compound; symmetry; case; method; remark; result
NaLiTaNbO6; #146; calcium incorporated on the sodium sublattice (Ca_Na), on 1 of 4 sublattice sites; PBEsol; doubtful: it includes the strain energy of another functional's geometry; substitution energy -1.99 eV
Sn3Ge4SiC2; #8; -; PBE; -; "density 5.464 g/cm³; mean distance to the nearest neighbour 2.253 Å; lattice constant a 13.03 Å; lattice constant b 3.878 Å; lattice constant c 9.632 Å; β of the conventional cell 119.3 °"
HfTiSSe3; #156; chlorine incorporated on the selenium sublattice (Cl_Se) (site 3 of 3), on 1 of 12 sublattice sites; PET-OMAD-S (machine-learned potential); doubtful: it includes the strain energy of another functional's geometry; substitution energy -0.82 eV
HfTe5 (hafnium pentatelluride); #63; atomically thin sheet, 2 layers thick; MACE-MPA-0+D3(BJ) (machine-learned potential); -; cleavage energy 0.44 J/m2
HAlS2; -; atomically thin sheet; PBE; -; ionization energy 5.44 eV
Sr2ZrSnO6; #127; -; PBE; -; volume 13.9 Å³/atom
Mo2S3Se; #156; bismuth incorporated on the selenium sublattice (Bi_Se), on 1 of 4 sublattice sites; PBE+D3(BJ); doubtful: the moment doesn't fit the electron count, so bands are partly filled on this k-mesh; "net spin moment of the cell 0.559 μB; largest spin moment on one atom 0.072 μB"
AlGaTe2; -; atomically thin sheet; LDA; -; "calculated widest gap near the Fermi level 1.253 eV; calculated gap between filled and empty levels 1.253 eV"
PbZnO2; #99; atomically thin sheet, 2 layers thick; HSE06; doubtful; ionization energy 4.94 eV
Ga2AlAs2Sb(100); #31; film thickness 4.1 Å; PBEsol; -; surface energy 0.55 J/m2
Ge2BiSbTe5(010); #8; film thickness 9.3 Å; MACE-MPA-0 (machine-learned potential); -; surface energy 0.14 J/m2
Si2CGe(11-20); #156; film thickness 5.2 Å; PBE; doubtful: it includes the strain energy of another functional's geometry; surface energy 0.56 J/m2